Simulation summary

Fe3Sb2O4Br4 [Cmce] was studied in r²SCAN+U+rVV10 shifted to the HSE06 gap, where its direct absorption edge (α = 1 μm⁻¹) equals 3.15 eV, its computed onset energy in excess of the band gap E_g equals 0.38 eV, its direct absorption edge (α = 10 μm⁻¹) equals 3.92 eV, its 589 nm absorption coefficient due to k-conserving transitions equals 0.00 per μm and its maximum theoretical PV efficiency for a 0.5-micrometer-thick absorber (direct absorption only) equals 4.2 %. Within r²SCAN+rVV10, anti-Th3P4-type La₄Sb₃ is found to have a L* value of 62, an a* (CIELAB colour) of -2, a CIELAB b* (+ yellow, − blue) of -8 and a C* of 8. Within r²SCAN, Pd₂UGe₂ [I4/mmm] is found to have a σ_abs/V for a small spherical nanoparticle in water at λ = 400–700 nm of 20 μm²/μm³ and a σ_abs/V for a small spherical nanoparticle in water at λ = 700–1350 nm of 7.0 μm²/μm³. Within r²SCAN, Ir₂VNb₅ [P-4m2] is found to have a σ_abs/V for a small spherical nanoparticle in water at λ = 400–700 nm of 9.6 μm²/μm³ and a σ_abs/V for a small spherical nanoparticle in water at λ = 700–1350 nm of 2.9 μm²/μm³.